DFT results

r2SCAN run on cubic yttrium oxide (Ia-3, No. 206), vacancy on the yttrium sublattice, defect charge -3, at the Y position coordinated by 6 oxygen atoms at 2.28 Å (remark: such values missed their lab check, which had only other elements) finished: initial-state Y 3d core-level shift (CLS) in binding energy vs. pristine bulk, mean over 6 atoms 3.5 Å from the defect centre = -1.02 eV, initial-state Y 3d core-level shift (CLS) in binding energy vs. pristine bulk, mean over 4 atoms 4.0 Å from the defect centre = -0.86 eV